Calculated properties

When orthorhombic Co5SnAs2 (Immm) is calculated with MACE-MPA-0 (machine-learned potential), the lowest Γ-point phonon frequency excluding acoustic modes (imaginary reported as negative) is 51.50 1/cm. When trigonal VSeTe (P3m1) is calculated with r2SCAN+rVV10, the near-Fermi-level density of states (DOS, window half-width ≈ 0.2 eV) is 0.625 states/eV per atom, the electron spin polarization in an energy window around E_F is 76.69 % and the max. atomic spin moment m_s is 1.495 μB.